Computed values

r2SCAN meta-GGA predicts that W incorporated on the Nb sublattice in rhombohedral Hf<sub>2</sub>Ti<sub>2</sub>NbN<sub>5</sub> (R3m, no. 160) (1 in every 4 substituted) has a substitution energy of 2.36 eV.
GGA-PBE gives Se incorporated on the Cl sublattice in vacancy-ordered double perovskite Cs<sub>2</sub>HfCl<sub>6</sub> (1 in every 24 substituted) a substitution energy of 3.06 eV.